We ran HSE06 on V<sub>6</sub>PtAl (Pm-3) and found that its N(E) within ~0.2 eV of E<sub>F</sub> is 0.650 states/eV per atom, its shear modulus (VRH average) is 104.1 GPa, its E<sub>VRH</sub> is 269.6 GPa, its single-crystal elastic constant C11 is 431.5 GPa, its single-crystal elastic constant C12 is 112.1 GPa and its single-crystal elastic constant C44 is 77.67 GPa.

We ran vdW-DF3-opt2 on HfIrAg2 (P4/mmm) and found that its N(E) within ~0.2 eV of E<sub>F</sub> is 0.771 states/eV per atom and its Fermi velocity averaged over the Fermi surface is 3.542 10⁵ m/s.

We ran r2SCAN on Hf<sub>3</sub>IrAl<sub>3</sub>Si<sub>2</sub> (P-62m) and found that its N(E) within ~0.2 eV of E<sub>F</sub> is 0.549 states/eV per atom.

When TaNbMo<sub>4</sub> (P-3m1) is calculated with optB88-vdW, the N(E) within ~0.2 eV of E<sub>F</sub> is 0.527 states/eV per atom.

When Ba<sub>2</sub>Li (I4/mcm) is calculated with PBEsol, the N(E) within ~0.2 eV of E<sub>F</sub> is 1.449 states/eV per atom, the shear modulus (VRH average) is 5.30 GPa, the E<sub>VRH</sub> is 13.46 GPa, the single-crystal elastic constant C11 is 15.12 GPa, the single-crystal elastic constant C12 is 7.91 GPa and the single-crystal elastic constant C13 is 7.15 GPa.

We ran PBEsol on TaNi<sub>2</sub> (Cmmm) and found that its N(E) within ~0.2 eV of E<sub>F</sub> is 1.187 states/eV per atom.

When MgAuZn (Imma) is calculated with rSCAN, the N(E) within ~0.2 eV of E<sub>F</sub> is 0.240 states/eV per atom.

We ran PBEsol on Ba<sub>4</sub>C<sub>3</sub>F (Pm-3m) (same cell size and shape as Ba<sub>4</sub>O<sub>3</sub>F) and found that its N(E) within ~0.2 eV of E<sub>F</sub> is 1.187 states/eV per atom.

When Ti5Si (R32) is calculated with LDA+SOC, the N(E) within ~0.2 eV of E<sub>F</sub> is 0.996 states/eV per atom.

We ran WC on Cu<sub>5</sub>Sn<sub>2</sub> (P4/mmm) and found that its N(E) within ~0.2 eV of E<sub>F</sub> is 0.309 states/eV per atom.

We ran optB88-vdW on Co<sub>2</sub>GaGe (Fm-3m) and found that its N(E) within ~0.2 eV of E<sub>F</sub> is 0.418 states/eV per atom, its Fermi velocity averaged over the Fermi surface is 4.610 10⁵ m/s, its spin polarization ratio near the Fermi energy is 27.33 % and its largest local spin magnetic moment μ<sub>spin</sub> is 0.637 μB.

We ran PBEsol+D3(BJ) on BaAgC<sub>2</sub> (P4/mmm) and found that its N(E) within ~0.2 eV of E<sub>F</sub> is 0.959 states/eV per atom.

When InAl<sub>4</sub>N<sub>4</sub>Sb (R3m) is calculated with HSE06, the N(E) within ~0.2 eV of E<sub>F</sub> is 0.083 states/eV per atom.

We ran LDA on NbW<sub>2</sub>S<sub>4</sub>Te<sub>2</sub> (Cm) (at 4.5 GPa) and found that its N(E) within ~0.2 eV of E<sub>F</sub> is 0.438 states/eV per atom.

We ran HSE06 on Mo2Ti3Mn (R-3m) (on the lattice of Ta2Ti3Mn) (remark: doubtful: the k-mesh, or the interpolation on it, may be too coarse) and found that its N(E) within ~0.2 eV of E<sub>F</sub> is 0.609 states/eV per atom.

When RbCsPb2As2 (C2/m) is calculated with PBEsol (remark: doubtful: it relaxed to a cell whose proportions differ from the given one's by over 8%), the N(E) within ~0.2 eV of E<sub>F</sub> is 0.053 states/eV per atom, the shear modulus (VRH average) is 12.84 GPa, the E<sub>VRH</sub> is 32.90 GPa, the single-crystal elastic constant C11 is 47.90 GPa, the single-crystal elastic constant C12 is 15.15 GPa and the single-crystal elastic constant C13 is 16.97 GPa.